Compound, Space group, Case, Functional, Theoretical Eg [eV], expt.
ilmenite-type ZnSiO3, R-3, -, DD-RSH-CAM, 7.87, -
orthorhombic In₃AlAs₂P₂, "Pmm2, orthorhombic", -, HSE, 1.35, -
wurtzite aluminum antimonide, "P6₃mc, hexagonal", -2.25% biaxial (0001) strain at constant perpendicular cell length, DD-PBE0, 1.41, "unstrained AlSb (phase not stated): band gap = 1.6 eV (indirect, approximate absorption edge, optical absorption)"
chalcopyrite zinc tin phosphide, "I4̄2d, tetragonal", -, CAM-B3LYP+SOC, 4.05, "band gap = 1.66 eV (298 K, direct)"
Ba2N2H, C2/c, -, BEEF-vdW, 0.00, -
orthorhombic W₃Mo₆MnCr₂, "Imm2, orthorhombic", -, HSE, 0.00, -
Ga3AsSe3Te3, R3m, -, r2SCAN+D3(BJ), 0.00, -
tetragonal KAuS₂, "P4/mbm, tetragonal", -, PBEsol+D3(BJ), 1.03, -